We ran rev-vdW-DF2 on an antiparallel bilayer of CdI2-type ZnBr2 on ZrSe2 in AbC CbA stacking (stacking sequence read from the bottom up, capital letters denote anions, lattice-matched by strain) (remark: not checked against measurements) and found that its potential step ΔV (upper minus lower vacuum) is 128.5 mV.
We ran r²SCAN+rVV10 on the band of the rock of CH3 bonded to N (mixed with the antisymmetric deformation of CH3 bonded to N; the highest in wavenumber of 4 such; 3 modes per cell) at the reacting site after the step Hf(NMe2)4 → Hf(NMe2)3* + NMe2* on clean Ir(111) surface (supercell cross-section 1.0 nm²) (remark: the product may have lower forms) and found that its contribution of the assigned motion to the band is 70 %.
We ran r2SCAN meta-GGA on interstitial B at the coincidence interface of tetragonal MoSi2(110) with TiN(001) (Γ = 1/1.06 atoms/nm², 6:12 interface supercell, twisted by 1.7°, TiN lattice strained 2.7% and -3.8%) (remark: not checked against measurements; an idealized interface, with no sites tried inside the TiN) and found that its segregation energy for the energetically preferred site, interstitial solute in bulk MoSi2 as reference (negative = stable segregation) is -2.63 eV.
We ran HSE06 hybrid DFT on a pair made of B-site Mg and B-site Si in c-boron nitride (charge +1, spin 1/2, about Cs symmetry, nucleus: B with 4 N at 1.53 to 1.56 Å, 1.53 Å from the atom with the most spin, mean of 2 alike) (remark: in a test radical the isotropic part was over 25% off the all-electron value) and found that its A(¹¹B) principal value (smallest in magnitude) is -15.8 MHz, its principal ¹¹B hyperfine coupling constant with the second-largest absolute value is -19.3 MHz, its ¹¹B hyperfine tensor eigenvalue of largest magnitude is -22.5 MHz and its core-polarization contribution to the ¹¹B isotropic hyperfine coupling constant is 1.12 MHz.
When the band of the torsion of OH bonded to Si (2 modes per cell) at the reacting site after the step O-H* + MoCl5 → O-MoCl4* + HCl on (101) surface of α-cristobalite SiO2 with 4.9 Q³ silanols/nm² (supercell cross-section 1.6 nm²) is calculated with rev-vdW-DF2 (remark: such values missed their lab check in r2SCAN+rVV10; the product may have lower forms; less sure, as it couples to atoms that were held), the harmonic band position averaged over modes with intensities as weights is 483 cm^-1.
We ran DFT (PBEsol) on Sc- and W-codoped o-ZrO2 (Pca2₁), Sc at 6.25% and W at 3.12% of the cation sublattice (stress-free, single Zr29Sc2WO64 special quasirandom structure, collective polarization reversal through the nonpolar tetragonal intermediate) (remark: not checked against measurements) and found that its energy barrier to polarisation reversal, ΔE_b is 37.1 meV per formula unit, its ΔE between final and initial polarization states, E_final − E_initial, with dopants kept on their original sites is -1.0 meV per formula unit and its c-axis spontaneous polarization, half the polarization change on switching is 53.9 μC/cm2.
We ran r²SCAN + a Boltzmann size-effect model on Nb5B6 (space group Cmmm) ((100) top surface, current in that plane and perpendicular to [001], single crystal with fully diffuse surfaces, with the a axis shorter than b) (remark: not checked against measurements; its bulk resistivity comes from a calculation that missed its lab check) and found that its 295 K resistivity of a square nanowire, 5 nm × 5 nm cross-section is 33.1 micro-ohm cm, its 295 K resistivity of a square nanowire, 10 nm × 10 nm cross-section is 22.6 micro-ohm cm and its 295 K resistivity of a square nanowire, 20 nm × 20 nm cross-section is 17.3 micro-ohm cm.
When Zr-site Ni in baddeleyite (zirconia) (charge +2, spin 1, about C1 symmetry, nucleus: Zr with 7 O at 2.03 to 2.38 Å, 2.38 Å from the atom with the most spin) is calculated with PBEsol on HSE06 geometries (remark: a lower, rearranged state exists), the ∫(ρ↑ − ρ↓) dV over the atom's Voronoi cell is -0.018 electrons.